Simulation summary

formula & case & functional & remark & result \\
\hline
Co(CO)$_3$(NO) on Ru(0001) precovered with 0.25 ML O in hcp sites, (2×2) cell & intact molecule, surface coverage 0.99 nm^-2 & r2SCAN+rVV10 & - & shortest bond from adsorbate Co to surface Ru 2.60 Å; shortest bond from adsorbate O to surface Ru 2.18 Å; shortest bond from adsorbate C to surface Ru 2.16 Å; largest change in C-O bond length on adsorption 0.093 Å; largest change in Co-C bond length on adsorption 0.085 Å; largest change in Co-N bond length on adsorption -0.011 Å \\
aqueous-phase reaction C$_4$H$_5$NO$_2$ = C$_4$H$_4$NO$_2$⁻ + H⁺ & ligand, in any protonation state: succinimidate & PBE0-D3(BJ)/SMD//B3LYP-D4 with 12 explicit outer waters & the method's mean absolute error on like measurements is 1.6 log units; a structure keeps a stray imaginary mode & pKa at 25 °C 8.1 \\
α-cristobalite SiO$_2$(101) with single silanols (one OH per surface Si) at 4.9 per nm² & reaction O-SiMe2(NMe2)* + H2O2 → O-SiMe(NMe2)(OMe)* + H2O (oxidant's insertion; following O-H* + SiMe2(NMe2)2 → O-SiMe2(NMe2)* + HNMe2; the grafted Si is bonded to one O of the surface), lateral cell area of 1.63 nm² & r2SCAN+rVV10 & a structure isn't fully relaxed & zero-point correction to the activation barrier (from the adsorbed state) -0.09 eV; zero-point correction to the transition-state energy (relative to the separated reactants) -0.01 eV \\
gas-phase reaction Zr(OMe)4(PMe3) → Zr(OMe)4 + PMe3 & - & ωB97M(2)//PBE0-D3(BJ) & not checked against measurements & bond dissociation enthalpy at 298 K 43.1 kJ/mol \\
the gas-phase reaction GaCl2(NCO) → GaCl2 + NCO & - & CCSD(T)//PBE0-D3(BJ) & not checked against measurements & bond dissociation enthalpy at 298 K 407.6 kJ/mol \\
clean Co(0001) surface & surface Co atom (bonded to H and 9 Co, and to S of the adsorbate; 0.1 Å above the adsorbate-free surface's top heavy atom) beside the adsorbed product of the step EtSH → SEt* + H* (EtSH dissociates at a bond to H), adsorbed at a surface density of 1.19 × 10¹⁴ per cm² & RPBE ΔSCF on r2SCAN+rVV10 geometries & its lab check passed, but had no case like this; its calibration, in a metal, may not carry over; the product may have lower forms; about the mean of a spin-split line & core-level Co 2p3/2 binding energy (from the Fermi level, calibrated to one measured line) 778.19 eV \\
an O vacancy near the interface of SiO2 on Si(110) & 5.5 Å into the amorphous SiO2 from interface 2, at a site bonded to 2 Si & HSE06 hybrid DFT & one site in one model; one charge is only metastable; this method missed its lab check; includes rebonding & mass-weighted displacement ΔQ between the charge states (+1/0) 13.5 amu^½ Å \\
the reaction CHNH2* → CNH2* + H* on Mo(321) & - & optB88-vdW//rev-vdW-DF2 & the same calculation in rev-vdW-DF2 missed its lab check & activation barrier from the adsorbed reactant 0.48 eV \\